DFT results

When Zr4C3As [P63/mmc, hexagonal] is calculated with r2SCAN, the bulk modulus B_0 is 196 GPa.
When WReAl2Ge2 [P4mm, tetragonal] is calculated with LDA, the bulk modulus B_0 is 201 GPa.
When CaN4 [Cmmm] is calculated with r2SCAN, the bulk modulus B_0 is 45 GPa.
We ran r²SCAN+rVV10 on CsInF3 [Fm-3m, cubic] and found that its bulk modulus B_0 is 41 GPa.